Computed values

crystal & symmetry & case & theory & remark & result \\
\hline
trigonal YOF & - & vanadium substitutional on Y & DD-RSH-CAM & - & distance between V and its nearest neighbor O in the -4 charge state 2.08 Å; off-center displacement of V (charge state -4) 0.89 Å \\
YAG (Y3Al5O12) & Ia-3d & vanadium (V, which isn't a vacancy) on Y's site & DD-RSH-CAM & - & distance between V and its nearest neighbor O in the -1 charge state 2.17 Å; off-center displacement of V (charge state -1) 0.44 Å; distance between V and its nearest neighbor O in the -2 charge state 2.18 Å; off-center displacement of V (charge state -2) 0.10 Å \\
rhombohedral BaTiO3 & R3m & vanadium (V, which isn't a vacancy) on Ba's site & HSE06 & this charge state isn't settled & distance between V and its nearest neighbor O in the +3 charge state 1.77 Å; off-center displacement of V (charge state +3) 1.17 Å; distance between V and its nearest neighbor O in the +2 charge state 1.83 Å; off-center displacement of V (charge state +2) 1.24 Å; distance between V and its nearest neighbor O in the +1 charge state 1.95 Å; off-center displacement of V (charge state +1) 1.14 Å \\